At the GGA-PBE level, SrAg2Hg (Cmcm) (+3.6% uniaxial strain along [001], other dimensions held) shows a mean distance to the nearest neighbour of 3.017 Å, a shortest distance from Sr to its first shell of neighbours of 3.324 Å and a longest distance from Sr to its first shell of neighbours of 4.269 Å. According to DFT-LDA, ε-iron (+3.38% shear strain between [1-100] and [11-20]) has a mean distance to the nearest neighbour of 2.350 Å, a shortest distance from Fe to its first shell of neighbours of 2.350 Å and a longest distance from Fe to its first shell of neighbours of 2.442 Å. At the GGA-PBEsol level, the strontium molybdenum oxide Sr2MoO4 (I4/mmm) (on the lattice of Sr2MnO4) shows a mean distance to the nearest neighbour of 2.055 Å and a mean distance from the Mo site to its 6 nearest neighbours of 1.939 Å. At the GGA-PBEsol level, TiWCS (P-6m2) (on the lattice of TiWNS) shows a mean distance to the nearest neighbour of 2.219 Å and a mean distance from the C site to its 6 nearest neighbours of 2.121 Å. At the GGA-PBE level, Ta2Ti2CN (Pm) (on the lattice of Hf2Ti2CN) shows a mean distance to the nearest neighbour of 2.168 Å and a mean distance from the Ta site to its 3 nearest neighbours of 2.219 Å. According to GGA-PBE, SnO2 (tin dioxide) (Pbcn) (on the lattice of TiO2) has a mean distance to the nearest neighbour of 1.960 Å and a mean distance from the Sn site to its 6 nearest neighbours of 2.005 Å. At the GGA-PBEsol level, the tin lead sulfide Sn3PbS4 (Pm-3m) (on the lattice of Sn3PbSe4) shows a mean distance to the nearest neighbour of 2.992 Å and a mean distance from the S site to its 6 nearest neighbours of 2.992 Å. According to GGA-PBEsol, ordered Pt2Ge0.5Si0.5 (P-6m2) (on the lattice of Co4GeSi) has a mean distance to the nearest neighbour of 2.308 Å and a mean distance from the Pt site to its first shell of neighbours of 2.504 Å. According to r²SCAN, Ag2CuIn intermetallic (P3m1) (+4.5% shear strain between [11-20] and [0001]) has a mean distance to the nearest neighbour of 2.706 Å, a shortest distance from In to its first shell of neighbours of 2.711 Å and a longest distance from In to its first shell of neighbours of 3.097 Å. According to GGA-PBEsol, a sheet of ReSeTe has a mean distance to the nearest neighbour of 2.563 Å, a height between the outermost atoms of 3.194 Å, a lattice constant a of 3.526 Å and a mean distance from the Re site to its 6 nearest neighbours of 2.589 Å. According to GGA-PBEsol, CaHf2W2S6 (P4/mmm) (on the lattice of BaHf2W2S6) has a mean distance to the nearest neighbour of 2.520 Å and a mean distance from the Ca site to its 12 nearest neighbours of 3.325 Å. At the GGA-PBEsol level, a 2D sheet of BiSbTe3 (+3.2% biaxial strain in its plane) shows a mean distance to the nearest neighbour of 3.064 Å, a height between the outermost atoms of 7.177 Å, a shortest distance from Bi to its first shell of neighbours of 3.061 Å and a longest distance from Bi to its first shell of neighbours of 3.241 Å.